First-principles data

| Crystal | Case | Functional | Remark | Result |
|---|---|---|---|---|
| hydroxylated wurtzite ZnO(0001) (5.6 bridging OH/nm²) | surface Zn atom (bonded to 4 O, and to F of the adsorbate; 1.0 Å below the adsorbate-free surface's top heavy atom) beside reacted NF3 (split into NO (with O from the slab, on O) and 3 × F (on Zn)), adsorbate coverage of 0.92 per nm² | r²SCAN ΔSCF on r²SCAN+rVV10 geometries | its lab check passed, but had no case like this; the slab has an unscreened polarization field; the slab's own field lowers the top's lines by roughly 0.2 eV against the substrate's; its calibration, in a metal, may not carry over; other products may be lower | Zn 2p3/2 binding energy (referenced to the vacuum level of the adsorbate-free surface, calibrated to one measured line) 1024.09 eV |
| clean Mo(110) | Zn atom (in CH3Zn; bonded to C, and to 3 Mo of the surface) of reacted ZnMe2 (split into CH3Zn (on Mo) and CH3 (on Mo)), adsorbate coverage of 0.89 per nm² | r²SCAN ΔSCF on r²SCAN+rVV10 geometries | its lab check passed, but had no case like this; its calibration, in a metal, may not carry over; other products may be lower | binding energy of the Zn 2p3/2 photoemission line (zero at the Fermi level, calibrated using one measured line) 1020.90 eV |